Q: What does HSE06 give for Cs$_2$NiF$_4$ (#139)?
A: The elastic Debye temperature is 218.1 K.

Task: estimate the r2SCAN result for Pd$_2$PtC$_2$ (#5) ((010)-plane biaxial strain: -3%).
Answer: volume 12 Å³/atom

Task: estimate the PBEsol result for NbCrN (#129) (+1.6% (100) biaxial strain, out-of-plane dimension fixed).
Answer: density of states within about 0.2 eV of the Fermi level 0.387 states/eV per atom, energy relative to the unstrained cell 11.21 meV/atom and mean in-plane stress, positive in tension 10.24 GPa

Q: What does r2SCAN give for Zn4ScAlO7 (P63/mmc)?
A: The formation energy is -2.4 eV/atom.